Computed values

HfV4 [C2/m]; MACE-MPA-0 (machine-learned potential) (remark: doubtful: it relaxed to a cell whose proportions differ from the given one's by over 8%); lowest optical-branch frequency at the BZ center (negative for an imaginary mode) 85.31 1/cm
La<sub>3</sub>Zn<sub>2</sub>Si [P4/mmm]; SevenNet-l3i5 (machine-learned potential); B<sub>0</sub> 53 GPa